First-principles data

[r2SCAN meta-GGA] cubic diamond (carbon), interstitial H, charge +1, C1 but nearly C2 symmetry, atom: the defect's H, with 2 C as neighbours: bond angle C-H-C = 131 degrees
[HSE06 on r2SCAN geometries] amorphous ternary oxide containing indium and gallium in a mole ratio of 1 to 2, Ga atom (bonded to 5 O at 1.89 to 1.95 Å), non-defective cell, melt-quench realization 1 (remark: such values missed their lab check; a learned potential made the glass): quadrupole coupling C_Q of ⁷¹Ga = 17.3 MHz
[LAK ΔSCF on r2SCAN geometries] amorphous InGaZnO4 of low density (5.24 g/cm³), In atom (with a share of the trapped electrons; neighbours O at 2.12, 2.14 and 2.34 Å; nearest metal Zn at 2.82 Å; 1.46 Å from the defect) at an O vacancy (charge 0; the missing O was bonded to 2 In and 2 Zn; nearest metals In at 1.5 Å, Zn at 2.3 Å, In at 2.3 Å, Zn at 3.3 Å and Ga at 3.4 Å) (remark: not checked against measurements; a learned potential made the glass): core-level In 3d binding-energy shift (relative to its element's mean in the defect-free film) = 0.09 eV
[ωB97M-V//ωB97X-D3(BJ)] gaseous GeH3(iPr), name: isopropylgermane: change in the cation's energy on relaxing from the neutral's geometry = -0.99 eV
[r2SCAN+rVV10] (001)-(2×1) surface of Si, clean away from the reaction site, reaction PH* → P* + H* (decomposition of an adsorbed fragment; the group's H moves to a surface Si atom that is two bonds from its site) bridging the two atoms of one dimer (Si and Si), 2.36 nm² surface cell (remark: not checked against measurements; the path was followed in a higher electronic state): reaction energy = -0.05 eV
[B2GP-PLYP-D3(BJ)//ωB97X-D3(BJ)] gas-phase negative ion formation via e⁻ + ZrF3(OH) → ZrF2(OH)⁻ + F (remark: not checked against measurements): thermochemical threshold energy at 0 K = 5.96 eV
[HSE06 hybrid DFT] Ca1 In2 in #194, r2SCAN-optimized geometry: mean Fermi velocity = 7.07 ×10⁵ m/s
[RPBE//r2SCAN+rVV10] OH-terminated α-cristobalite SiO2(101) with 4.9 OH nm⁻² as single silanols, reaction O-H* + TiF4 → O-TiF3* + HF (first ligand exchange), 1.63 nm² supercell (remark: r2SCAN+rVV10 missed its lab check on barriers): activation barrier (from the adsorbed state) = 0.91 eV, transition-state energy (relative to the separated reactants) = 0.89 eV, reverse barrier (from the adsorbed products) = 0.62 eV, overall barrier (largest rise from any state to a later one, desorption included) = 0.91 eV
[r2SCAN meta-GGA] Ru in P63/mmc, free-standing 1.22 nm diameter [0001] nanowire, 37 atoms per repeat (remark: magnetic here, unlike the bulk, perhaps spuriously; functionals differ widely on its moments): density of states at the Fermi level = 1.12 states/(eV atom)
[DFT (PBEsol)] polar orthorhombic (Pca21) ZrO2 with Sc on 6.25% of the cation sites and compensating vacancies on 1.56% of the O sites, (001) film at -3% biaxial strain, one quasi-random Zr30Sc2O63 cell, uniform polarization reversal with the polar and spacer layers swapping roles (remark: not checked against measurements): switching barrier = 38.5 meV per formula unit, energy of the reversed state relative to the start, with the dopants left in place = 19.9 meV per formula unit, spontaneous polarization (half the charge switched along c) = 58.3 μC/cm²
[r2SCAN on HSE06 geometries] alpha-aluminium oxide, pair made of an O vacancy and interstitial H, charge 0, spin 1/2, about C1 symmetry, nucleus: O with 4 Al at 1.82 to 2.00 Å, 4.52 Å from the atom with the most spin (remark: this charge is never the stable one; in a test radical the isotropic part was over 25% off the all-electron value): isotropic ¹⁷O hyperfine coupling a = -46.0 MHz, axial ¹⁷O hyperfine coupling b (A∥ = a + 2b) = -4.36 MHz
[HSE06 on r2SCAN geometries] amorphous In-Ga-Zn oxide (In:Ga:Zn = 1:1:4), O atom (of a hydroxyl; neighbours Zn at 2.01 Å (which has 4 O), Zn at 2.02 Å (4 O), Zn at 2.17 Å (4 O); H at 0.974 Å; 0.97 Å from the defect) at an O vacancy holding two H (charge +2; as one H on metal and a hydroxyl; the missing O was bonded to 1 Ga and 2 Zn; nearest metals Ga at 1.8 Å, Zn at 1.9 Å, Zn at 2.9 Å, Ga at 3.3 Å and Zn at 3.4 Å) (remark: such values missed their lab check; a learned potential made the glass): quadrupole coupling C_Q of ¹⁷O = -5.58 MHz, field-gradient asymmetry η = 0.24
[r2SCAN meta-GGA] β-silicon nitride in #176, Au substituting for Si, total spin moment of 0 μB in the -1 charge state and 1 μB in the -2 charge state, with a metastable structure in the -2 charge state (remark: the spin is unsure): mass-weighted displacement ΔQ between the charge states (-1/-2) = 1.28 amu^½ Å, largest displacement of an atom between the charge states (-1/-2) = 0.08 Å
[rev-vdW-DF2] a 4-layer stack of MoSe2 in AbA BcB CbC BcB stacking, sites lettered from the bottom, anions in capitals (remark: not checked against measurements): lattice constant (fixed at the lone layer's) = 3.294 Å, interlayer binding energy (per interface) = 22.86 meV/Å², electrostatic potential step (vacuum above minus below) = -55.0 mV, out-of-plane 2D polarization (positive upward) = -0.487 pC/m
[r2SCAN+rVV10] Cu2O(100) model of the Cu native oxide, with 5.6 bridging OH sites per nm², reaction [C2H5O]* + MoCl5 → Cl* + [C2H5O]MoCl4 at a full inhibitor layer of ethanol (bound by EtOH + OH* → C2H5O* + H2O; 5.6 per nm²), 1.43 nm² supercell (remark: not checked against measurements; from a constrained structure, not a true saddle; the adsorbed precursor is ionized, so this holds only at about one per cell): activation barrier (from the adsorbed state) = 0.57 eV
[HSE06 hybrid DFT] O vacancy in amorphous In–Ga–Zn–O with a cation ratio In:Ga:Zn of 4:1:1, mean over samples (remark: a learned potential made the glass; not checked against measurements): long-range migration barrier from the deepest site (charge +2) = 1.39 eV